Simulation summary

compound	symmetry	system	method	remark	result
the aqueous cleavage of the Si-N bond of Si(OH)3-NHSiH3 (a cluster model of silicon nitride) by OH⁻	-	3 further explicit waters, etchant at 1 mol/L, an alternative to the lowest path found, associative path	LC-ωPBE-D3(BJ)/SMD//B3LYP-D4	this method missed its lab check; ωB97M-V's Si-N barriers are far below those from measured etch rates	overall free-energy barrier ΔG‡ (25 °C, largest climb from the reactants or any earlier minimum) 58.9 kJ/mol
hydroxylated monoclinic HfO2(-111), with 2.3 terminal OH and 2.3 bridging OH per nm²	-	gain peak (mostly the symmetric C-H stretch of CH3 bonded to O; the higher in wavenumber of 2 such) in the infrared difference spectrum (after less before, reacting groups only, field normal to the surface, 20 cm-1 line width) of the step O-H* + Hf(OMe)4 → O-Hf(OMe)3* + MeOH, 1.3 nm² cell	r2SCAN+rVV10	such values missed their lab check in r2SCAN+rVV10; the product may have lower forms	harmonic wavenumber 2993 cm⁻¹
α-Al2O3	R-3c	defect pair of C at the Al position and N at the O position, charge -2, atom: N with 1 C at 1.22 Å and 3 Al at 1.91 to 2.10 Å, part of the defect	PBEsol ΔSCF on r2SCAN geometries	such values missed their lab check	N 1s core-level shift with respect to N_O in the -1 charge state 2.61 eV
the reaction SiCl3* → SiCl2* + Cl* on Si-terminated TiSi(210) (axes b < c < a)	-	-	rev-vdW-DF2	not checked against measurements	Δ_rE for separately adsorbed species -0.13 eV
CH2C(O)CHC(CH2)O* → CH2C(O)CHC(CH)O* + H* on Rh(211)	-	-	rev-vdW-DF2	this method missed its lab check	activation energy (E_a) relative to the adsorbed reactant state 0.58 eV
gas-phase reaction Al(CH3)ClF → AlClF + CH3	-	-	a collision-limit estimate on ωB97M(2)//PBE0-D3(BJ) with Lindemann falloff	not checked against measurements	lg(k_upper / s⁻¹) at 300 °C, 100 Pa of N2 -14.8
clean copper (111) surface	-	reaction pyrrole → NC4H4* + H* (by N-H scission), 0.88 nm² cell	RPBE//r2SCAN+rVV10	r2SCAN+rVV10 missed its lab check on barriers	activation energy from the adsorbed state 1.48 eV; TS energy relative to separated reactants 1.86 eV
amorphous InGaZnO4 (cooled at 3 K/ps)	-	O atom (bonded to 1 In, 1 Ga and 2 Zn at 1.86 to 2.15 Å), defect-free, quenched sample 3	DFT (r2SCAN)	such values missed their lab check; a learned potential made the glass	¹⁷O quadrupolar coupling constant C_Q 2.83 MHz; EFG asymmetry parameter η 0.89
gas-phase dissociation SiMe3(vinyl) → SiMe2(vinyl) + CH3	-	-	r2SCAN-D4//ωB97X-D3(BJ)	not checked against measurements	ΔE_diss(0 K) 3.50 eV
the reaction 2 Ir(s) + B2H6(g) → 2 IrB(s) + 3 H2(g)	-	-	r2SCAN+rVV10//rev-vdW-DF2	not checked against measurements	reaction energy (electronic) -0.87 eV; Δ_rG at 200 °C, p_i = 1 bar for every gas -2.24 eV; Δ_rG at 300 °C, p_i = 1 bar for every gas -2.45 eV; Δ_rG at 400 °C, p_i = 1 bar for every gas -2.67 eV
adsorbate-free Ir(111)	-	C atom (in C2H5Zn; bonded to 2 H, C and Zn) of reacted ZnEt2 (split into C2H5Zn (on Ir) and C2H5 (on Ir)), coverage 0.98 per nm²	r2SCAN ΔSCF on r2SCAN+rVV10 geometries	its lab check passed, but had no case like this; other products may be lower	C 1s core-electron binding energy (CEBE) from E_F on a scale anchored to one measured line 282.72 eV
dissociation of adsorbed CH2CHCH into CHCHCH* and H* on Si-terminated CoSi2(111)	-	-	rev-vdW-DF2	this method missed its lab check	activation energy (E_a) relative to the adsorbed reactant state 0.56 eV